DFT results

formula, space group, case, functional, remark, result
Cs2Hg2Br2I3Cl, "Pm, no. 6", uniaxial strain ε = +1.6% along [001], GW (G₀W₀@HSE06), doubtful: the cell may not be fully relaxed, calculated smallest direct gap 4.378 eV
Ga2Al4P5As, P3m1, -1.5% biaxial strain in the (0001) plane, HSE06, -, "calculated smallest direct gap 2.824 eV; median energy of the optical transitions 5.730 eV; energy relative to the unstrained cell 6.252 meV/atom; mean in-plane stress, positive in tension -3.033 GPa"
MgAu2SnS4, "P-42m, no. 111", -, HSE06, -, calculated smallest direct gap 0.666 eV; hole mass (harmonic mean over directions) 0.292 m_e
Hg3Zn2S5, "Cm, no. 8", cell parameters taken from Hg3Zn2Se5, AM05, -, calculated smallest direct gap 0.279 eV
HfSn2S4Se2, "P-3m1, no. 164", -, B3PW91, -, calculated smallest direct gap 2.416 eV
nitronium nitrate (N2O5), P63/mmc, at 1 GPa, GW (G₀W₀@HSE06), -, calculated smallest direct gap 6.222 eV
RaSrO4, "C2/m, no. 12", P = 12 GPa, M11, -, calculated smallest direct gap 9.580 eV
InGaAl8As4P6, "Pm, no. 6", ε_biax = -1.5% in the (001) plane, r2SCAN50, -, calculated smallest direct gap 4.073 eV